Computed values

Calculations on a Ti_{Si}-Si_{C} pair in 4H-SiC (4H polytype, charge +3, spin 1/2, on the quasi-cubic site of C and the quasi-cubic site of Si, about Cs symmetry, nucleus: Si with 4 C at 1.85 to 1.92 Å, 2.81 Å from the atom with the most spin, mean of 2 alike) with HSE06 (remark: the ground state is unsure; the isotropic part lacks core polarization) yield an isotropic hyperfine interaction with the ²⁹Si nucleus of -10.4 MHz and a ²⁹Si anisotropic hyperfine parameter b (with A∥ = a + 2b) of -0.36 MHz.

With DD-PBE0 on HSE06 geometries, we obtain for a Sn_{Si}-Au_{Si} pair in Si-I (charge 0, spin 1/2, about Cs symmetry, nucleus: Si with 3 Si at 2.32 to 2.36 Å and 1 Au at 2.36 Å, 4.13 Å from the atom with the most spin) (remark: rough, as it's sensitive to the k-mesh; the isotropic part lacks core polarization) an isotropic hyperfine interaction with the ²⁹Si nucleus of 20.5 MHz and a ²⁹Si anisotropic hyperfine parameter b (with A∥ = a + 2b) of 2.00 MHz.

With HSE06, we obtain for the point defect Re_{Si} in β-Si₃N₄ (P6₃/m, No. 176) (charge +1, spin 1, about Cs symmetry, nucleus: Si with 4 N at 1.71 to 1.76 Å, 2.93 Å from the atom with the most spin) (remark: the isotropic part lacks core polarization) an isotropic hyperfine interaction with the ²⁹Si nucleus of -21.1 MHz and a ²⁹Si anisotropic hyperfine parameter b (with A∥ = a + 2b) of -1.35 MHz.

Calculations on a V_{As}-Si_{Ga} pair in cubic GaAs (charge +1, spin 1/2, about Cs symmetry, nucleus: Si with 3 As at 2.39 Å, part of the defect and with the most spin) with DD-PBE0 on HSE06 geometries (remark: this charge is never the stable one; the isotropic part lacks core polarization) yield an isotropic hyperfine interaction with the ²⁹Si nucleus of -494 MHz and a ²⁹Si anisotropic hyperfine parameter b (with A∥ = a + 2b) of -38.8 MHz.

Calculations on a V_{Si}-Sn_{Ge} pair in zinc blende SiGe (an ordered alloy, charge -1, spin 1/2, about Cs symmetry, nucleus: Si with 4 Ge at 2.39 to 2.41 Å, 2.41 Å from the atom with the most spin, mean of 2 alike) with DD-PBE0 on HSE06 geometries (remark: sensitive to the k-mesh; the isotropic part lacks core polarization) yield an isotropic hyperfine interaction with the ²⁹Si nucleus of -7.04 MHz and a ²⁹Si anisotropic hyperfine parameter b (with A∥ = a + 2b) of -4.22 MHz.

Calculations on F on O's site next to Si on Hf's site in HfSiO4 (I41/amd) (charge 0, spin 1/2, about C1 symmetry, nucleus: Si with 3 O at 1.70 to 1.75 Å, part of the defect and with the most spin) with HSE06 (remark: the isotropic part lacks core polarization) yield an isotropic hyperfine interaction with the ²⁹Si nucleus of -2367 MHz and a ²⁹Si anisotropic hyperfine parameter b (with A∥ = a + 2b) of -54.3 MHz.

With DD-PBE0 on HSE06 geometries, we obtain for Mn on Si's site in Si2N2O (Cmc21) (charge 0, spin 3/2, about C1 symmetry, nucleus: Si with 1 O at 1.62 Å and 3 N at 1.72 to 1.73 Å, 2.97 Å from the atom with the most spin) (remark: the isotropic part lacks core polarization) an isotropic hyperfine interaction with the ²⁹Si nucleus of -6.92 MHz and a ²⁹Si anisotropic hyperfine parameter b (with A∥ = a + 2b) of -0.87 MHz.